{"formula": "SnWO5", "sg": "Pmc21", "case": "Al_Sn, substituted fraction x = 1/4", "xc": "GGA-PBEsol", "substitution energy [eV]": -1.8}
{"formula": "Ir2PdNiSi3Ge", "sg": "Pm", "xc": "GGA-PBEsol", "theoretical band gap [eV]": 0.0}
{"formula": "fluorite-type Al2Cu", "sg": "Fm-3m", "case": "Zn substituting for Al, 1 in 16", "xc": "PBEsol+SOC", "density of states within about 0.4 eV of the Fermi level [states/eV per atom]": 0.278}
{"formula": "Cd2SeTe", "sg": "P3m1", "case": "(11-20) surface, 13.3 Å film", "xc": "GGA-PBE", "remark": "doubtful: it includes the strain energy of another functional's geometry", "surface energy [J/m²]": 0.2}